Calculated properties

compound	case	theory	E_kin,⊥ of the F atom at 6.41 fs [eV]	E_kin,⊥ of the F atom at 13.59 fs [eV]	E_kin,⊥ of the F atom at 20.55 fs [eV]	E_kin,⊥ of the F atom at 30.39 fs [eV]	E_kin,⊥ of the F atom at 42.17 fs [eV]	E_kin,⊥ of the F atom at 53.34 fs [eV]
TiN(111), with a full layer of F in the places of the next N	recoil ejection of F from the surface, PKA: F with 3 F–Ti bonds to the surface, depth from topmost atom: 0.02 Å, E_PKA = 7.286 eV, direction: outward normal, cell: 0.93 nm², temperature: 0 K, one trajectory	r2SCAN molecular dynamics	6.28	4.64	3.46	2.39	1.74	1.43